First-principles data

Calculations on the point defect $\mathrm{F_{P}}$ in zinc-blende InP in F$\bar{4}$3m with r2SCAN+rVV10 with HSE06 band edges (remark: a lower state may be missing) yield a transition level above valence band (+2/0) of 0.57 eV and a transition level below conduction band (+2/0) of 0.84 eV.